DFT results

Calculations on Hf3GeN in Cmcm with DFT (r2SCAN) yield a shear modulus of 102 GPa, a Young's modulus of 259 GPa, a Poisson ratio of 0.26, a density of 12.8 g/cm³, a hydrostatic bulk modulus of 180 GPa and a universal anisotropy index of 0.49.

With DFT (r2SCAN), we obtain for WCrIr6 in P4/mmm a magnetic moment of 0.27 μB per atom.

With DFT (r2SCAN), we obtain for Ti5Ir in Cmmm an elastic constant (C11) of 196 GPa, an elastic constant (C12) of 95.8 GPa, an elastic constant (C13) of 103 GPa, an elastic constant (C22) of 233 GPa, an elastic constant (C23) of 97.0 GPa and an elastic constant (C33) of 216 GPa.

With DFT (r2SCAN), we obtain for CuAg4Au5 in P4/mmm a states at the Fermi level per eV per atom of its element (Cu 3d) of 0.10, a states at the Fermi level per eV per atom of its element (Ag 4d) of 0.040 and a states at the Fermi level per eV per atom of its element (Au 5d) of 0.080.